Computed values

rhombohedral MgCN₂ in R-3m by GLLB-SC => reciprocal of the direction-averaged inverse hole effective mass 1.536 m_e
cubic perovskite CsHgF₃ in Pm-3m, P = 10 GPa by HSE06@PBE => calculated minimum vertical band gap 5.702 eV